Within LAK on r²SCAN geometries, an O atom (bonded to 3 Ga; 3.84 Å from the defect) at an O vacancy holding one H (charge +1; as H on metal; the missing O was bonded to 1 In and 2 Ga; nearest metals Ga at 1.7 Å, In at 2.1 Å, Ga at 2.3 Å, Ga at 3.2 Å and Ga at 3.4 Å) in amorphous In-Ga mixed oxide with a molar In-to-Ga ratio of 1:5 (remark: such values missed their lab check; a learned potential made the glass) is found to have a quadrupole coupling C_Q of ¹⁷O of 6.29 MHz.
Within r²SCAN, an O atom (bonded to 2 In and 2 Zn at 1.89 to 2.13 Å) in amorphous In-Zn oxide (In:Zn = 1:2) (defect-free, quenched sample 7) (remark: such values missed their lab check; a learned potential made the glass) is found to have a quadrupole coupling C_Q of ¹⁷O of 2.38 MHz and a field-gradient asymmetry η of 0.29.
Within r²SCAN, an O atom (bonded to 2 In and 2 Zn; 2.92 Å from the defect) at interstitial H (charge -1; as H on metal; nearest metals Zn at 1.6 Å, Ga at 1.8 Å, In at 3.1 Å, In at 3.3 Å and In at 3.3 Å) in amorphous oxide with a metal composition of In:Ga:Zn = 3:1:1 (remark: such values missed their lab check; a learned potential made the glass; usually not the lowest form at this charge) is found to have a quadrupole coupling C_Q of ¹⁷O of 2.25 MHz and a field-gradient asymmetry η of 0.73.
Within r²SCAN, an O atom (bonded to 1 Ga and 2 Zn; 2.67 Å from the defect) at an O vacancy holding one H (charge -1; as H on metal; the missing O was bonded to 1 Ga and 2 Zn; nearest metals Zn at 1.4 Å, Ga at 1.6 Å, Zn at 2.3 Å, Zn at 3.2 Å and Zn at 3.3 Å) in amorphous Ga-Zn mixed oxide with a molar Ga-to-Zn ratio of 1:2 (remark: such values missed their lab check; a learned potential made the glass; metals trap two of the electrons, and in HSE06 such forms are almost never as stable as charge +1) is found to have a quadrupole coupling C_Q of ¹⁷O of 4.85 MHz and a field-gradient asymmetry η of 0.75.
An O atom (neighbours Ga at 1.83 Å (which has 4 O), In at 2.08 Å (5 O), In at 2.23 Å (6 O); 2.41 Å from the defect) at an O vacancy holding one H (charge -1; as H on metal; the missing O was bonded to 2 In and 2 Ga; nearest metals Ga at 1.7 Å, Ga at 1.9 Å, In at 2.9 Å, In at 3.4 Å and In at 3.4 Å) in amorphous oxide with a metal composition of In:Ga:Zn = 3:2:1 was studied in HSE06 on r²SCAN geometries (remark: such values missed their lab check; a learned potential made the glass; it may ionize in a larger cell; metals trap two of the electrons, and in HSE06 such forms are almost never as stable as charge +1; includes a lasting rearrangement of the glass), where its quadrupole coupling C_Q of ¹⁷O equals 5.83 MHz and its field-gradient asymmetry η equals 0.33.
Within r²SCAN, an O atom (bonded to 2 In and 2 Zn; 2.72 Å from the defect) at an O vacancy holding one H (charge -1; as H on metal; the missing O was bonded to 3 In and 1 Zn; nearest metals In at 2.0 Å, Zn at 2.4 Å, In at 2.4 Å, In at 2.5 Å and Zn at 2.9 Å) in amorphous oxide with a metal composition of In:Ga:Zn = 2:1:3 (remark: such values missed their lab check; a learned potential made the glass; metals trap two of the electrons, and in HSE06 such forms are almost never as stable as charge +1; includes a lasting rearrangement of the glass) is found to have a quadrupole coupling C_Q of ¹⁷O of 2.71 MHz and a field-gradient asymmetry η of 0.17.
An O atom (bonded to 3 In at 2.06 to 2.09 Å) in amorphous In-Zn mixed oxide with a molar In-to-Zn ratio of 2:1 (defect-free, quenched sample 8) was studied in HSE06 on r²SCAN geometries (remark: such values missed their lab check; a learned potential made the glass), where its quadrupole coupling C_Q of ¹⁷O equals 5.51 MHz.
Within r²SCAN, an O atom (bonded to 2 Ga and 1 Zn; 2.77 Å from the defect) at an O vacancy (charge +2; the missing O was bonded to 1 In, 1 Ga and 1 Zn; nearest metals Zn at 1.8 Å, In at 2.3 Å, Ga at 2.5 Å, Ga at 3.5 Å and In at 4.0 Å) in a-InGaZnO4 at a low density of 5.24 g/cm³ (remark: such values missed their lab check; a learned potential made the glass; includes a lasting rearrangement of the glass) is found to have a quadrupole coupling C_Q of ¹⁷O of 4.95 MHz and a field-gradient asymmetry η of 0.32.
Within r²SCAN, an O atom (bonded to 1 In and 2 Ga at 1.89 to 2.04 Å) in amorphous oxide with a metal composition of In:Ga:Zn = 1:4:1 (defect-free, quenched sample 3) (remark: such values missed their lab check; a learned potential made the glass) is found to have a quadrupole coupling C_Q of ¹⁷O of 6.14 MHz and a field-gradient asymmetry η of 0.42.
An O atom (bonded to 1 In, 1 Ga and 1 Zn; 3.54 Å from the defect) at an O vacancy (charge +2; the missing O was bonded to 2 In, 1 Ga and 1 Zn; nearest metals In at 2.3 Å, In at 2.5 Å, Ga at 2.5 Å, Zn at 2.5 Å and In at 3.3 Å) in amorphous oxide with a metal composition of In:Ga:Zn = 1:2:1 was studied in r²SCAN (remark: such values missed their lab check; a learned potential made the glass), where its quadrupole coupling C_Q of ¹⁷O equals 3.50 MHz and its field-gradient asymmetry η equals 0.14.
Within LAK on r²SCAN geometries, an O atom (bonded to 1 Ga and 2 Zn; 3.48 Å from the defect) at an O vacancy with one H 3.5 Å away (charge -1; as H on metal; the missing O was bonded to 1 In, 1 Ga and 1 Zn; the metals nearest to the vacant site are Zn at 1.7 Å, In at 1.9 Å, In at 2.4 Å, Zn at 3.3 Å and In at 3.4 Å) in amorphous oxide with a metal composition of In:Ga:Zn = 2:1:2 (remark: such values missed their lab check; a learned potential made the glass; it may ionize in a larger cell; metals trap two of the electrons, and in HSE06 such forms are almost never as stable as charge +1) is found to have a quadrupole coupling C_Q of ¹⁷O of 4.20 MHz.
Within HSE06 on r²SCAN geometries, an O atom (bonded to 2 In and 1 Ga; 3.28 Å from the defect) at an O vacancy holding two H (charge 0; as two H on metals; the missing O was bonded to 2 In and 1 Ga; nearest metals Ga at 1.9 Å, In at 2.0 Å, In at 2.1 Å, In at 3.4 Å and In at 3.8 Å) in amorphous In-Ga mixed oxide with a molar In-to-Ga ratio of 2:1 (remark: such values missed their lab check; a learned potential made the glass; the structure isn't a minimum in HSE06; includes a lasting rearrangement of the glass) is found to have a quadrupole coupling C_Q of ¹⁷O of 5.70 MHz.
An O atom (bonded to 2 Ga and 1 Zn at 1.84 to 1.90 Å) in amorphous Ga-Zn mixed oxide with a molar Ga-to-Zn ratio of 2:1 (defect-free, quenched sample 7) was studied in HSE06 on r²SCAN geometries (remark: such values missed their lab check; a learned potential made the glass), where its quadrupole coupling C_Q of ¹⁷O equals 5.60 MHz.
An O atom (bonded to 1 Ga and 3 Zn; 3.33 Å from the defect) at interstitial H (charge -1; as a hydroxyl; nearest metals Ga at 2.5 Å, Zn at 2.7 Å, Ga at 2.8 Å, Zn at 2.9 Å and In at 2.9 Å) in amorphous oxide with a metal composition of In:Ga:Zn = 1:3:6 was studied in r²SCAN (remark: such values missed their lab check; a learned potential made the glass; metals trap two of the electrons, and in HSE06 such forms are almost never as stable as charge +1; includes a lasting rearrangement of the glass), where its quadrupole coupling C_Q of ¹⁷O equals 2.26 MHz and its field-gradient asymmetry η equals 0.58.
An O atom (bonded to 2 In and 1 Ga; 3.97 Å from the defect) at interstitial H (charge -1; as H on metal; nearest metals In at 1.9 Å, In at 2.0 Å, Zn at 2.5 Å, In at 3.0 Å and In at 3.6 Å) in amorphous oxide with a metal composition of In:Ga:Zn = 10:1:1 was studied in HSE06 on r²SCAN geometries (remark: such values missed their lab check; a learned potential made the glass; usually not the lowest form at this charge), where its quadrupole coupling C_Q of ¹⁷O equals 5.75 MHz.
An O atom (bonded to 1 In and 2 Ga; 2.80 Å from the defect) at an O vacancy holding one H (charge +1; as H on metal; the missing O was bonded to 2 Ga and 1 Zn; nearest metals Ga at 1.7 Å, Zn at 2.2 Å, Ga at 2.2 Å, Zn at 2.8 Å and Ga at 3.2 Å) in amorphous oxide with a metal composition of In:Ga:Zn = 2:3:1 was studied in LAK on r²SCAN geometries (remark: such values missed their lab check; a learned potential made the glass; includes a lasting rearrangement of the glass; the sign means little, as η is near 1), where its quadrupole coupling C_Q of ¹⁷O equals -3.82 MHz.
An O atom (bonded to 1 In and 3 Zn; 3.96 Å from the defect) at interstitial H (charge +1; as a hydroxyl; nearest metals Zn at 2.3 Å, Zn at 2.4 Å, In at 2.5 Å, In at 2.7 Å and Zn at 2.9 Å) in amorphous In-Zn mixed oxide with a molar In-to-Zn ratio of 1:5 was studied in HSE06 on r²SCAN geometries (remark: such values missed their lab check; a learned potential made the glass), where its quadrupole coupling C_Q of ¹⁷O equals 2.42 MHz.
An O atom (bonded to 3 Ga at 1.85 to 2.10 Å) in amorphous In-Ga mixed oxide with a molar In-to-Ga ratio of 1:2 (defect-free, quenched sample 7) was studied in HSE06 on r²SCAN geometries (remark: such values missed their lab check; a learned potential made the glass), where its quadrupole coupling C_Q of ¹⁷O equals 5.00 MHz.
An O atom (bonded to 2 In and 2 Zn; 3.41 Å from the defect) at an O vacancy with one H 2.2 Å away (charge -1; as H on metal; the missing O was bonded to 2 In and 1 Zn; the metals nearest to the vacant site are Zn at 1.7 Å, In at 1.7 Å, In at 1.9 Å, Zn at 3.1 Å and Zn at 3.5 Å) in amorphous In-Zn oxide (In:Zn = 1:1) was studied in LAK on r²SCAN geometries (remark: such values missed their lab check; a learned potential made the glass; it may ionize in a larger cell; metals trap two of the electrons, and in HSE06 such forms are almost never as stable as charge +1), where its quadrupole coupling C_Q of ¹⁷O equals 1.25 MHz.
An O atom (bonded to 3 Zn; to 4 Zn without the defect; 2.07 Å from the defect) at an O vacancy (charge +2; the missing O was bonded to 4 Zn; nearest metals Zn at 1.8 Å, Zn at 1.9 Å, Zn at 2.0 Å, Zn at 2.1 Å and Zn at 3.0 Å) in amorphous In-Zn mixed oxide with a molar In-to-Zn ratio of 1:3 was studied in HSE06 on r²SCAN geometries (remark: such values missed their lab check; a learned potential made the glass), where its quadrupole coupling C_Q of ¹⁷O equals 3.78 MHz.
Within HSE06 on r²SCAN geometries, an O atom (bonded to 2 Ga and 2 Zn at 1.87 to 2.29 Å) in amorphous oxide with a metal composition of In:Ga:Zn = 1:1:2 (defect-free, quenched sample 8) (remark: such values missed their lab check; a learned potential made the glass) is found to have a quadrupole coupling C_Q of ¹⁷O of 3.95 MHz.
Within HSE06 on r²SCAN geometries, an O atom (bonded to 3 Ga; 2.57 Å from the defect) at an O vacancy (charge +2; the missing O was bonded to 3 Ga; nearest metals Ga at 2.3 Å, Ga at 2.3 Å, Ga at 2.5 Å, Ga at 3.1 Å and Ga at 3.1 Å) in Ga2O3 (amorphous) (remark: such values missed their lab check; a learned potential made the glass) is found to have a quadrupole coupling C_Q of ¹⁷O of 6.43 MHz.
An O atom (bonded to 2 In and 1 Ga; 2.84 Å from the defect) at an O vacancy (charge 0; the missing O was bonded to 3 In and 1 Zn; nearest metals Zn at 1.5 Å, In at 2.1 Å, In at 2.1 Å, In at 2.6 Å and In at 3.5 Å) in amorphous oxide with a metal composition of In:Ga:Zn = 2:1:1 was studied in HSE06 on r²SCAN geometries (remark: such values missed their lab check; a learned potential made the glass; it may ionize in a larger cell), where its quadrupole coupling C_Q of ¹⁷O equals 4.96 MHz.
Within r²SCAN, an O atom (bonded to 1 Ga and 2 Zn; 3.80 Å from the defect) at interstitial H (charge -1; as a hydroxyl; nearest metals Zn at 2.2 Å, Zn at 2.4 Å, Ga at 2.5 Å, Ga at 3.0 Å and Ga at 3.0 Å) in amorphous Ga-Zn oxide (Ga:Zn = 1:1) (remark: such values missed their lab check; a learned potential made the glass; metals trap two of the electrons; includes a lasting rearrangement of the glass) is found to have a quadrupole coupling C_Q of ¹⁷O of 5.49 MHz and a field-gradient asymmetry η of 0.11.
An O atom (bonded to 2 In, 1 Ga and 1 Zn; 3.08 Å from the defect) at an O vacancy holding one H (charge -1; as H on metal; the missing O was bonded to 3 In and 1 Ga; nearest metals In at 2.2 Å, In at 2.6 Å, Ga at 2.7 Å, In at 2.8 Å and In at 3.3 Å) in amorphous In-Ga-Zn oxide (In:Ga:Zn = 5:1:6) was studied in LAK on r²SCAN geometries (remark: such values missed their lab check; a learned potential made the glass; it may ionize in a larger cell; metals trap two of the electrons, and in HSE06 such forms are almost never as stable as charge +1), where its quadrupole coupling C_Q of ¹⁷O equals 1.72 MHz.
An O atom (bonded to 2 In and 1 Zn; 2.96 Å from the defect) at an O vacancy with one H 3.6 Å away (charge -1; as H on metal; the missing O was bonded to 2 In and 2 Zn; the metals nearest to the vacant site are In at 1.8 Å, In at 2.1 Å, Zn at 2.3 Å, Zn at 2.4 Å and In at 3.5 Å) in amorphous In-Ga-Zn oxide (In:Ga:Zn = 1:1:4) was studied in LAK on r²SCAN geometries (remark: such values missed their lab check; a learned potential made the glass; it may ionize in a larger cell; metals trap two of the electrons, and in HSE06 such forms are almost never as stable as charge +1), where its quadrupole coupling C_Q of ¹⁷O equals 4.93 MHz.
Within LAK on r²SCAN geometries, an O atom (bonded to 3 Ga; 2.95 Å from the defect) at an O vacancy holding one H (charge +1; as H on metal; the missing O was bonded to 2 Ga and 1 Zn; nearest metals Ga at 1.7 Å, Zn at 2.0 Å, Ga at 2.5 Å, Ga at 2.8 Å and Ga at 3.2 Å) in amorphous Ga-Zn mixed oxide with a molar Ga-to-Zn ratio of 5:1 (remark: such values missed their lab check; a learned potential made the glass) is found to have a quadrupole coupling C_Q of ¹⁷O of 4.98 MHz.
An O atom (bonded to 3 In; 3.18 Å from the defect) at interstitial H (charge +1; as a hydroxyl; nearest metals In at 2.6 Å, In at 2.8 Å, In at 2.9 Å, In at 2.9 Å and In at 3.1 Å) in amorphous In-Zn oxide (In:Zn = 5:1) was studied in HSE06 on r²SCAN geometries (remark: such values missed their lab check; a learned potential made the glass), where its quadrupole coupling C_Q of ¹⁷O equals 5.31 MHz.
Within r²SCAN, an O atom (bonded to 1 Ga and 2 Zn; 2.57 Å from the defect) at interstitial H (charge -1; as H on metal; nearest metals Zn at 1.6 Å, Zn at 1.6 Å, Zn at 2.8 Å, Zn at 2.9 Å and Zn at 3.2 Å) in amorphous Ga-Zn oxide (Ga:Zn = 1:5) (remark: such values missed their lab check; a learned potential made the glass; usually not the lowest form at this charge; includes a lasting rearrangement of the glass) is found to have a quadrupole coupling C_Q of ¹⁷O of 4.72 MHz and a field-gradient asymmetry η of 0.37.
Within HSE06 on r²SCAN geometries, an O atom (bonded to 2 In and 1 Ga; 3.83 Å from the defect) at an O vacancy (charge +2; the missing O was bonded to 1 In, 1 Ga and 2 Zn; nearest metals Ga at 2.0 Å, Zn at 2.1 Å, Zn at 2.5 Å, In at 2.7 Å and Ga at 3.5 Å) in amorphous oxide with a metal composition of In:Ga:Zn = 1:3:2 (remark: such values missed their lab check; a learned potential made the glass; includes a lasting rearrangement of the glass) is found to have a quadrupole coupling C_Q of ¹⁷O of 4.75 MHz.
Within r²SCAN, an O atom (bonded to 2 In and 2 Zn; 2.87 Å from the defect) at an O vacancy (charge +2; the missing O was bonded to 3 In and 1 Zn; nearest metals Zn at 2.2 Å, In at 2.4 Å, In at 2.5 Å, In at 2.6 Å and In at 3.0 Å) in amorphous In-Ga-Zn oxide (In:Ga:Zn = 5:1:3) (remark: such values missed their lab check; a learned potential made the glass; the sign means little, as η is near 1) is found to have a quadrupole coupling C_Q of ¹⁷O of 2.15 MHz and a field-gradient asymmetry η of 0.96.
Within HSE06 on r²SCAN geometries, an O atom (bonded to 2 In and 2 Ga; 2.57 Å from the defect) at an O vacancy holding one H (charge +1; as H on metal; the missing O was bonded to 3 In; nearest metals In at 2.1 Å, In at 2.3 Å, In at 2.5 Å, In at 3.1 Å and In at 3.2 Å) in amorphous oxide with a metal composition of In:Ga:Zn = 4:1:1 (remark: such values missed their lab check; a learned potential made the glass) is found to have a quadrupole coupling C_Q of ¹⁷O of -3.45 MHz.